Calculated properties

Sr5Tl3 in Fmmm, Ga substituting for Tl (10-fold site), 1 in 12 / DFT (PBEsol) / density of states N(E) averaged over approximately E_F ± 0.4 eV 1.122 states/eV per atom
BeO in F-43m, N substituting for O, 1 in 27 / DD-RSH-CAM / computed largest E_g near the Fermi energy 5.779 eV / computed HOMO-LUMO energy gap ΔE_HL 3.561 eV / net spin magnetisation per cell 1 Bohr magnetons / max. atomic spin moment m_s 0.559 Bohr magnetons; vs observed: undoped BeO (P63mc): band gap 10.6 eV